Calculated properties

Q: What does r2SCAN meta-GGA give for the (2 0 1) facet of AlB$_{15}$As$_8$P$_8$ (C2)?
A: The surface energy γ is 1.6 J/m^2.

Task: estimate the r2SCAN+rVV10 result for the (1 2 1) facet of Tl$_9$HoTe$_6$ (I4/m) (remark: perhaps lowered by a distortion).
Answer: surface energy γ 0.4 J/m^2

Q: What does r2SCAN+rVV10 give for the (11$\bar{2}$6) facet of Cd$_5$Te$_4$S (R3m)?
A: The surface energy γ is 0.5 J/m^2.

Q: What does r2SCAN meta-GGA give for the (211) surface of Ti6AlSb (Pm-3)?
A: The surface energy γ is 1.7 J/m^2.

Q: What does r2SCAN meta-GGA give for the (10$\bar{1}$1) facet of Mn$_2$Fe$_3$Ge (P6$_3$/mmc)?
A: The surface energy γ is 1.8 J/m^2.

Q: What does r2SCAN meta-GGA give for the (100) surface of In8W(PF6)7F6 (P-1)?
A: The surface energy γ is 0.1 J/m^2.

Q: What does DFT (PBEsol) give for the (10$\bar{1}$0) facet of Ti$_5$Si$_3$C (P6$_3$/mcm)?
A: The surface energy γ is 2.3 J/m^2.

Task: estimate the r2SCAN meta-GGA result for the (1 0 3) facet of MgZnSi$_2$P$_4$ (I$\bar{4}$) (remark: may be polar).
Answer: surface energy γ 1.0 J/m^2